First-principles data

## C, nitrogen on a lattice site in a sheet, doped with 5.56% nitrogen, biaxially strained in-plane by +1.5%
PBE results
remark: doubtful: the moment doesn't fit the electron count, so bands are partly filled on this k-mesh
net spin moment of the cell: 0.556 μB
largest spin moment on one atom: 0.063 μB

## In2AlN3 [Cm], neutral nitrogen-site vacancy (site 4 of 6), supercell size: 24 atoms
PBEsol results
remark: doubtful
net spin moment of the cell: 0.161 μB
largest spin moment on one atom: 0.010 μB

## Pb2SSe [P4/nmm], Sb substituting for S, 1 in 8
optB88-vdW results
remark: doubtful
net spin moment of the cell: 0.254 μB
largest spin moment on one atom: 0.044 μB

## MgAl2SiO6 [P-3m1], neutral magnesium-on-aluminum antisite defect, supercell size: 40 atoms
PBE+D3(BJ) results
remark: doubtful
net spin moment of the cell: 0.372 μB
largest spin moment on one atom: 0.186 μB

## MoSe2, phosphorus replacing selenium in a sheet, 12.5% P doping
r²SCAN results
remark: doubtful
net spin moment of the cell: 1 μB

## LaYGeO5 [Pc], nitrogen replacing oxygen (site 4 of 10), sublattice concentration 1/20
PBE results
net spin moment of the cell: 1 μB
largest spin moment on one atom: 0.536 μB

## ordered CsCl0.6Br0.4 [Cmmm], neutral cesium-site vacancy (site 2 of 3), supercell size: 30 atoms
PBEsol results
remark: doubtful: the moment doesn't fit the electron count, so bands are partly filled on this k-mesh
net spin moment of the cell: 0.527 μB
largest spin moment on one atom: 0.122 μB

## Ga5AlAs6 [R3], neutral arsenic-on-aluminum antisite defect, supercell size: 48 atoms
PBE results
remark: doubtful
net spin moment of the cell: 0.246 μB
largest spin moment on one atom: 0.020 μB

## NiGa2S4, indium replacing gallium in a sheet, sublattice concentration 1/8
r²SCAN results
remark: not the ground state
net spin moment of the cell: 8 μB
largest spin moment on one atom: 1.398 μB

## ScInAl2O6 [R3], tungsten replacing scandium, sublattice concentration 1/4
vdW-DF-C09 results
net spin moment of the cell: 2.926 μB
largest spin moment on one atom: 2.152 μB

## InGa2P3 [P21], neutral In vacancy, 24-atom cell
LDA results
remark: doubtful
net spin moment of the cell: 0.000 μB
largest spin moment on one atom: 0.000 μB

## scheelite SrWO4 [I41/a], neutral W vacancy, 24-atom cell
PBEsol results
net spin moment of the cell: 6 μB

## BaSr2Ti2SnO9 [P3m1], neutral titanium-on-strontium antisite defect (site 1 of 2), supercell size: 30 atoms
PBE results
remark: doubtful: the moment doesn't fit the electron count, so bands are partly filled on this k-mesh
net spin moment of the cell: 1.5 μB
largest spin moment on one atom: 0.728 μB

## AgHF2 [R-3m], neutral native fluorine interstitial, supercell size: 52 atoms
r²SCAN results
net spin moment of the cell: 1 μB
largest spin moment on one atom: 0.098 μB

## BaSrF2ClI [Pm], Te substituting for Cl (9-fold site), 12.5% Te
r²SCAN+rVV10 results
net spin moment of the cell: 1 μB
largest spin moment on one atom: 0.555 μB

## Zn2SiO4 [I-42d], neutral zinc-site vacancy, supercell size: 28 atoms
PBEsol results
remark: doubtful
net spin moment of the cell: 2 μB

## Hf3S5Se [P3m1], Cl substituting for S (site 1 of 5), 1 in 20
PBE+D3(BJ) results
remark: doubtful
net spin moment of the cell: 0.084 μB
largest spin moment on one atom: 0.013 μB

## ordered Ge2.5Si0.5N4 [F-43m], gallium replacing germanium (4-fold site), sublattice concentration 1/10
PBE+D3 results
net spin moment of the cell: 0.972 μB
largest spin moment on one atom: 0.121 μB

## tetragonal CsAuBr3 perovskite [I4/mmm], tellurium replacing bromine (5-fold site), sublattice concentration 1/18
PBE results
net spin moment of the cell: 1 μB
largest spin moment on one atom: 0.318 μB

## ordered Ge1.5Si1.5N4 [Imm2], indium replacing silicon (4-fold site), sublattice concentration 1/6
revTPSS results
remark: doubtful
net spin moment of the cell: 0.238 μB
largest spin moment on one atom: 0.034 μB

## K2NaCl3 [P-3m1], mercury replacing sodium, sublattice concentration 1/4
revPBE results
remark: doubtful: a missing or small moment may come from starting with too little spin, or none
net spin moment of the cell: 0.000 μB
largest spin moment on one atom: 0.000 μB

## ordered In0.5Ga0.5Se [P-6m2], mercury replacing indium, sublattice concentration 1/8
PBE+D3(BJ) results
remark: doubtful: the moment doesn't fit the electron count, so bands are partly filled on this k-mesh
net spin moment of the cell: 0.531 μB
largest spin moment on one atom: 0.018 μB

## ordered In0.2Al0.8Sb [Cm], neutral aluminum-site vacancy (site 4 of 4), supercell size: 30 atoms
PBEsol results
remark: doubtful
net spin moment of the cell: 0.026 μB
largest spin moment on one atom: 0.002 μB

## ordered W0.5Mo0.5S1.5Te0.5 [P3m1], neutral sulfur-site vacancy (site 6 of 6), supercell size: 48 atoms
LAK results
remark: doubtful
net spin moment of the cell: 0.393 μB
largest spin moment on one atom: 0.112 μB

## willemite-II Si3N4, carbon replacing nitrogen, sublattice concentration 1/16
PBE+D3 results
remark: doubtful
net spin moment of the cell: 1 μB

## Al2B3N5 [Cm], neutral nitrogen-site vacancy (site 1 of 5), supercell size: 30 atoms
PBEsol results
remark: doubtful
net spin moment of the cell: 0.395 μB
largest spin moment on one atom: 0.054 μB

## ZrSSe, neutral S vacancy (site 2 of 3) in a sheet, 24-atom cell
PBE results
remark: doubtful: the moment doesn't fit the electron count, so bands are partly filled on this k-mesh
net spin moment of the cell: 1.48 μB
largest spin moment on one atom: 0.145 μB

## Zn2GaAl3O8 [R-3m], In substituting for Zn, 1 in 4
PBEsol results
remark: doubtful
net spin moment of the cell: 0.113 μB
largest spin moment on one atom: 0.031 μB

## Cd2SeTe [R3m], neutral Cd vacancy (next to 1 Se and 3 Te), 28-atom cell
PBEsol results
remark: doubtful: the moment doesn't fit the electron count, so bands are partly filled on this k-mesh
net spin moment of the cell: 0.748 μB
largest spin moment on one atom: 0.094 μB

## Al2BP3 [I-4m2], neutral boron-site vacancy, supercell size: 30 atoms
PBEsol results
remark: doubtful: the moment doesn't fit the electron count, so bands are partly filled on this k-mesh
net spin moment of the cell: 0.767 μB
largest spin moment on one atom: 0.024 μB

## 2H-WS2 [P63/mmc], iron replacing tungsten, sublattice concentration 1/8
r²SCAN+rVV10 results
net spin moment of the cell: 2.062 μB
largest spin moment on one atom: 2.577 μB

## Ca2H2ClBr [P4mm], selenium replacing chlorine, sublattice concentration 1/4
PBE+D4 results
net spin moment of the cell: 0.926 μB
largest spin moment on one atom: 0.360 μB